## Lu-doped polar orthorhombic HfO2 (Pca2₁) with Lu on 6.25% of cation sites and charge-compensating vacancies on 1.56% of O sites, (001) film, 0% biaxial strain, one Hf30Lu2O63 SQS, lowest-barrier unconstrained switching path found, 32 f.u.
HSE06 on r2SCAN+rVV10 geometries results
remark: not checked against measurements; the path passes a structure below both polar states
polarization switching barrier: 34.7 meV per formula unit

## polar orthorhombic Hf0.5Zr0.5O2 (space group Pca2₁), uniform switching through the tetragonal structure, (101) film, ε_biax = -1%, one quasirandom Hf16Zr16O64 cell
DFT-PBEsol results
remark: not checked against measurements
polarization switching barrier: 63.2 meV per formula unit
spontaneous polarisation along c, taken as half the switched charge: 56.7 μC cm⁻²